Calculated properties

crystal; space group; case; method; result
NiTeSe; Pmn21; -; r²SCAN; unsigned on-site spin magnetic moment (Ni, w/ SOC) 1.02 Bohr magnetons
V3Ti3N; #227; -; r²SCAN; "wavelength at the reflectance minimum 700 nm; dip reflectivity R_dip 56 %"
Pd8InTe2; C2/m; -; r²SCAN; "elastic tensor component C11 114 GPa; elastic tensor component C12 93.8 GPa; elastic tensor component C13 89.4 GPa; elastic tensor component C22 162 GPa; elastic tensor component C23 129 GPa; elastic tensor component C33 218 GPa"
Mg30CoTiO32; P4/mmm; -; r2SCAN+U shifted to the HSE06 gap; "refractive index extrapolated to infinite wavelength 1.75; optical permittivity ε_opt 3.08; refractive index n (λ = 589 nm) 1.79; birefringence in the long-wavelength limit 0.052; optical anisotropy Δn (589 nm) 0.097; direct optical absorption onset E_onset at 1 μm⁻¹ 2.79 eV"
TlCuPtCl6; P312; -; r2SCAN+rVV10; "hole effective mass m_h* in the (001) plane 5.8 mₑ; m_h* (∥ c) 4.1 mₑ"
Ag2RhSr3; #62; -; r²SCAN; formation energy -0.26 eV atom⁻¹
RuCuAc2O6; #87; -; r2SCAN+U; "unsigned on-site spin magnetic moment (Cu, w/ SOC) 0.59 Bohr magnetons; unsigned on-site spin magnetic moment (Ru, w/ SOC) 1.20 Bohr magnetons"
Zn2EuAs2; #164; -; r²SCAN; DOS at E_F 0.095 per eV per atom
GaPt3Mn; #15; -; r²SCAN; formation energy -0.60 eV atom⁻¹
Au5Sb; #12; -; r²SCAN; DOS at E_F 0.36 per eV per atom
PaLi2Te3; #12; -; r2SCAN+rVV10 shifted to the HSE06 gap; "RI (λ = 589 nm, ⊥ ab plane) 2.77; a-axis refractive index at 589 nm 2.86; refractive index for 589 nm light polarised parallel to the b-axis 2.86"
C10H8ClN3O4; #4; -; r2SCAN+rVV10; "average volume of carbon atoms by Bader partitioning 9.5 Å^3; average volume of hydrogen atoms by Bader partitioning 4.6 Å^3; average volume of oxygen atoms by Bader partitioning 16.8 Å^3; average volume of nitrogen atoms by Bader partitioning 11.7 Å^3; average volume of chlorine atoms by Bader partitioning 28.3 Å^3"
Ti3AgS6; #148; -; r²SCAN; "bare conduction-electron plasma energy E_p 2.27 eV; smallest principal value of unscreened ħω_p 1.22 eV; lowest plasmon energy ħω_pl 0.69 eV; optical transparency window width ΔE above the plasmon 0.00 eV; total solar absorptance of an opaque surface 65 %; luminous transmittance T_lum for a 10 nm thin film 45 %"
In5Cu2Zr4; #10; -; r²SCAN; "Zr 4d electron count per atom (filled states) 3.2; centroid of the occupied Zr 4d PDOS (E_F = 0) -1.75 eV; Cu 3d electron count per atom (filled states) 9.6; centroid of the occupied Cu 3d PDOS (E_F = 0) -3.46 eV; In 5s electron count per atom (filled states) 1.1; centroid of the occupied In 5s PDOS (E_F = 0) -5.85 eV"
Ga2La3Ge3; #63; -; r²SCAN; "color coordinate L* 75; a* coordinate in CIELAB color space 0.00; CIE b* -1; C* (CIELAB color) 1"
Y2CP; #1; -; r²SCAN; "plasma frequency ω_p 0.77 eV; root mean square (RMS) electron velocity on the Fermi surface 1.56 ×10⁵ m/s; resistivity–mean free path product (ρλ) 142 ×10⁻¹⁶ Ω m²; ħω_p,min 0.51 eV; maximum Drude plasma frequency 0.96 eV; product of resistivity and electron mean free path along the most favourable axis 94.9 ×10⁻¹⁶ Ω m²"
SnZnRhNi; #216; -; r²SCAN; calculated band gap 0.00 eV
Bi2Pd9Sb; #123; -; r²SCAN; "hyperbolic spectral bandwidth Δ(ħω) 0.00 eV; average interband dielectric loss factor ε″ over the 800–2500 nm band 24"
NaCs2GeSb2; #72; 121Sb Mössbauer resonance; r2SCAN+rVV10; "antimony isomer shift referenced to InSb 0.22 mm/s; nuclear quadrupole coupling constant of antimony 12.29 mm/s; V_zz(Sb) -28.0 ×10²¹ V/m²; EFG asymmetry (Sb) 0.49"
Tl2LiNaCl4; #74; -; r2SCAN+rVV10; "Tl 6s electron count per atom (filled states) 1.9; occupied Tl 6s band centre relative to the VBM -3.25 eV; Tl 6p electron count per atom (filled states) 0.8; Cl 3p electron count per atom (filled states) 5.6; occupied Cl 3p band centre relative to the VBM -2.00 eV"
Sr2CaAs2O8; #166; -; r2SCAN shifted to the HSE06 gap; "refractive index extrapolated to infinite wavelength 1.76; optical permittivity ε_opt 3.11; refractive index n (λ = 589 nm) 1.78; birefringence in the long-wavelength limit 0.011; optical anisotropy Δn (589 nm) 0.011; Abbe number (ν_d) 57"
Li2Ba2TcO6; R-3m; -; r²SCAN; "shortest Li–O bond length 1.79 Å; shortest Tc–O bond length 1.91 Å; shortest Ba–O bond length 2.88 Å"
InCo4Ti3; #166; -; r²SCAN; volume 13.6 A^3/atom
C2HO2Cl3; #14; -; r2SCAN+rVV10; "average volume of carbon atoms by Bader partitioning 5.3 Å^3; average volume of hydrogen atoms by Bader partitioning 1.4 Å^3; average volume of oxygen atoms by Bader partitioning 16.0 Å^3; average volume of chlorine atoms by Bader partitioning 29.2 Å^3"